Calculated properties

With DFT (PBEsol), we obtain for Ag2GaBSe4 (I-42m) a mass density of 5.901 g/cc and an avg. NN distance r_NN of 2.260 Å.
Calculations on the Pt-Ag compound PtAg3 (I4/mmm) with DFT (r2SCAN) yield a mass density of 12.93 g/cc, an avg. NN distance r_NN of 2.856 Å, a lattice parameter a of 4.084 Å, a c of 7.985 Å and a ⟨d_NN⟩ (Ag site, 12-fold coordination) of 2.866 Å.
With r2SCAN+rVV10, we obtain for TiSnTaSe6 (P3m1) a mass density of 6.441 g/cc, an avg. NN distance r_NN of 2.616 Å, a lattice parameter a of 3.628 Å, a c of 18.57 Å and a ⟨d_NN⟩ (Sn site, 6-fold coordination) of 2.661 Å.
With DFT (r2SCAN), we obtain for In5Ga2Sb7 (R3m) a mass density of 5.553 g/cc, an avg. NN distance r_NN of 2.760 Å, a lattice parameter a of 4.556 Å, a c of 78.17 Å and a ⟨d_NN⟩ (Sb site, 4-fold coordination) of 2.791 Å.
With DFT (r2SCAN), we obtain for La2TiN2Te2 (I4/mmm) a mass density of 6.582 g/cc, an avg. NN distance r_NN of 2.524 Å, a lattice parameter a of 4.181 Å, a c of 17.58 Å and a first-shell ⟨d⟩ at the Te site of 3.012 Å.
Calculations on Pt2Ni2Ge3Si (Pm) with DFT (r2SCAN) yield a mass density of 10.73 g/cc, an avg. NN distance r_NN of 2.381 Å, a lattice parameter a of 5.402 Å, a length of lattice vector b of 3.572 Å, a c of 6.043 Å and a lattice angle β of the conventional cell of 90.07 °.
With DFT (r2SCAN), we obtain for the Nb-Mn compound Nb8Mn (I4/mmm) a mass density of 8.594 g/cc, an avg. NN distance r_NN of 2.756 Å, a lattice parameter a of 9.761 Å, a c of 3.238 Å and a ⟨d_NN⟩ (Mn site, 8-fold coordination) of 2.721 Å.
With DFT (r2SCAN), we obtain for the Rh-Ag-Cu-Al compound Rh3AgCu2Al2 (Pmmm) a mass density of 9.277 g/cc, an avg. NN distance r_NN of 2.552 Å, a lattice parameter a of 4.156 Å, a length of lattice vector b of 4.254 Å, a c of 6.051 Å and a ⟨d_NN⟩ (Rh site, 12-fold coordination) of 2.710 Å.
With DFT (r2SCAN), we obtain for potassium thallium arsenide (K2TlAs) (Amm2) a mass density of 4.114 g/cc, an avg. NN distance r_NN of 3.134 Å, a lattice parameter a of 4.359 Å, a length of lattice vector b of 5.197 Å, a c of 12.74 Å and a ⟨d_NN⟩ (K site, 15-fold coordination) of 3.993 Å.
Calculations on Ba4SiF4 (C2/m) with DFT (PBEsol) yield a mass density of 4.317 g/cc, an avg. NN distance r_NN of 2.690 Å, a lattice parameter a of 14.76 Å, a length of lattice vector b of 3.995 Å, a c of 9.964 Å and a lattice angle β of the conventional cell of 121.1 °.
With DFT (PBEsol), we obtain for the U-Cu-In compound U2Cu2In (P4/mbm) (remark: not the ground state) a mass density of 12.35 g/cc, an avg. NN distance r_NN of 2.692 Å, a lattice parameter a of 8.261 Å, a c of 2.828 Å and a ⟨d_NN⟩ (Cu site, 9-fold coordination) of 2.806 Å.
With DFT (r2SCAN), we obtain for Cu3Bi3Te5Se (Cm) (remark: doubtful: the cells may differ in a second way, such as a distortion that only some of them made, so their differences needn't come from the stated change) a mass density of 7.374 g/cc.